Computed values

Crystal, Space group, System, Functional, Remark, Result, experiment
Pt₂LaGe₂, No. 139, -, SCAN+rVV10, -, average DOS within approximately ±0.2 eV of the Fermi level 0.579 states/eV per atom, -
ordered Sc₀.₅Al₀.₅N, No. 38, -, r²SCAN, -, ΔH_f -1.67 eV/atom, -
Ba₂P, No. 139, -, r²SCAN, -, volume 35.8 Å³/atom, -
ordered Mg₀.₇₅Zn₀.₂₅Se, No. 215, -, GGA-PBEsol, -, lowest ω_opt(Γ) (< 0 if imaginary) 71.03 cm⁻¹; mean clamped-ion dielectric constant 5.340; long-wavelength refractive index n_∞ averaged over polarisation directions 2.311; Δn (n_e − n_o) 0.000, -
InAgAuPd, No. 119, -, optPBE-vdW, -, volume 18.2 Å³/atom, -
BaCu2GaS4, I-42m, -, GGA-PBEsol, -, ΔH_f -0.86 eV/atom, -
ordered Mg₀.₂₅Cd₀.₇₅S₀.₂₅Te₀.₇₅, No. 6, -, DFT-LDA, -, calculated energy gap 0.29 eV, -
ordered VNi₂Al₁.₅Ga₁.₅, No. 139, -, r2SCAN+rVV10, -, average DOS within approximately ±0.4 eV of the Fermi level 0.490 states/eV per atom, -
ordered Hg₀.₂Zn₀.₈S₀.₆Te₀.₄, No. 44, -, HSE, -, lowest ω_opt(Γ) (< 0 if imaginary) 25.66 cm⁻¹, -
HfSe₂IBr, No. 5, -, evGW0@r2SCAN, -, calculated energy gap 2.79 eV, -
NiRh₂Sb, No. 139, -, HSE, -, lowest ω_opt(Γ) (< 0 if imaginary) -170.2 cm⁻¹, -
TaO₂F, No. 74, -, HSE, -, calculated smallest direct gap 4.093 eV, "TaO2F (Pm-3m): optical gap 4.1 eV (powder, diffuse reflectance)"
SnCdMgS₃, No. 156, +0.5% biaxial strain in the (11-20) plane, PET-OMat-S (machine-learned potential), -, E_strained − E_unstrained 0.315 meV atom⁻¹; mean biaxial stress (tension positive) 0.510 GPa, -
YbCs₂Cl₄, No. 139, -, TASK, 4f levels left out, calculated smallest direct gap 7.813 eV, -
ordered In₀.₅Ga₀.₅P₀.₂₅Sb₀.₇₅, No. 160, -, HSE, -, volume 29.5 Å³/atom, -
AgYScAl, F-43m, -, DFT-LDA, -, ΔH_f -0.36 eV/atom, -
PdTi₂Zr, No. 123, -, EAM (force field), doubtful: it relaxed to a cell whose proportions differ from the given one's by over 8%; without LO-TO splitting, highest phonon wavenumber at q = 0 (without LO–TO splitting) 228 cm⁻¹, -
HfK₂H₆, No. 189, -, DFT-LDA, doubtful: it includes the strain energy of another functional's geometry, ΔH_f -0.51 eV/atom, -
PtNiZn₂Y₂Ge₄, No. 21, -, PET-OMat-S (machine-learned potential), -, bulk modulus 101 GPa, -
MgHgZn2Se4, I-42m, -, AM05, -, volume 25.8 Å³/atom, -
ordered KLiCdSe₁.₅S₀.₅, No. 5, -, GGA-PBEsol, -, S-wave velocity of the polycrystalline material 1.524 km s⁻¹; Debye characteristic temperature from elastic data 175.4 K, -
Ag₃Au₂, No. 166, -, rVV10, -, average DOS within approximately ±0.2 eV of the Fermi level 0.274 states/eV per atom, -
Bi₃Zn₂Ba₄P, No. 8, -, PBEsol0, -, calculated smallest direct gap 1.527 eV, -
ScSbTi₄O₁₁, No. 8, -, GGA-PBEsol, -, lowest ω_opt(Γ) (< 0 if imaginary) -103.5 cm⁻¹; mean clamped-ion dielectric constant 6.364; long-wavelength refractive index n_∞ averaged over polarisation directions 2.523, -
ordered YScSe₁.₅S₀.₅, No. 6, -1% biaxial strain in the (001) plane, PET-OMat-S (machine-learned potential), -, E_strained − E_unstrained 1.751 meV atom⁻¹; mean biaxial stress (tension positive) -1.261 GPa, -
Y₃Sc₅N₈, No. 166, -, GGA-PBEsol, -, Hill shear modulus 143.9 GPa; Young's modulus (Voigt–Reuss–Hill average) 345.9 GPa; elastic modulus C11 380.2 GPa; elastic modulus C12 99.63 GPa; elastic modulus C13 95.40 GPa; elastic modulus C33 395.9 GPa, -
Sn2GeSi5, P3m1, +0.8% biaxial strain in the (0001) plane, GFN1-xTB (tight binding), -, volume 25.0 Å³/atom, -
ordered Ga₀.₂₅Al₀.₇₅N, No. 38, +2% uniaxial strain along [100], r2SCAN-L, -, volume 10.8 Å³/atom, -
NiCoPt₂, No. 12, -, GGA-PBEsol, without LO-TO splitting, highest phonon wavenumber at q = 0 (without LO–TO splitting) 256 cm⁻¹, -
AuRb, No. 187, on the lattice of CsAu, DD-r2SCANH, -, calculated energy gap 3.34 eV, -
Co₅Cr, No. 189, -, SevenNet-l3i5 (machine-learned potential), -, Hill shear modulus 72.62 GPa; Young's modulus (Voigt–Reuss–Hill average) 190.6 GPa; elastic modulus C11 254.8 GPa; elastic modulus C12 130.5 GPa; elastic modulus C13 104.2 GPa; elastic modulus C33 340.8 GPa, -
Zn₂In₄Ca, No. 139, -, N12, -, volume 22.8 Å³/atom, -